Simulation summary

When CuI (F-43m) is measured, the band gap is 3.1 eV (zincblende). Within r2SCAN+D3, gamma-CuI in F-43m, no. 216 is found to have a calculated lowest direct bandgap of 1.73 eV.